DFT results

[r2SCAN+rVV10] CsLi2BAs2 (I4/mmm): density ρ = 3.56 g/cm³, cohesion energy = 3.26 eV atom⁻¹
[linear response in r2SCAN] PtNaH3 (Pm-3m): λe-ph = 0.30